First-principles data

We ran DFT-r2SCAN on titanium orthosilicate [I4̄] (remark: doubtful: it includes the strain energy of another functional's geometry) and found that its SiO₂–TiO₂ mixing energy (I4̄2d endmembers as reference) is 12.31 meV atom⁻¹.